Simulation summary

compound & case & functional & remark & log10 of the rate constant of the reaction from the adsorbed state in s⁻¹ (250 °C) \\
\hline
amorphous Al2O3 with 7.2 OH per nm² & reaction O-[C3H9Si]* + MoO2(acac)2 → O-MoO(acac)2(O[C3H9Si])* (MoO2(acac)2 = bis(acetylacetonato)dioxomolybdenum) at a full inhibitor layer of (dimethylamino)trimethylsilane (bound by SiMe3(NMe2) + H* → SiC3H9* + C2H7N; 2.7 per nm²), less one molecule per cell,, 1.11 nm² cell, gas at 10 Pa & transition-state theory on ωB97M-V//r2SCAN+rVV10 & not checked against measurements; an unconfirmed saddle; crowded by its periodic images; one patch of a glass that a learned potential made; the slab has a lower form; with estimated vibrations & -12.0 \\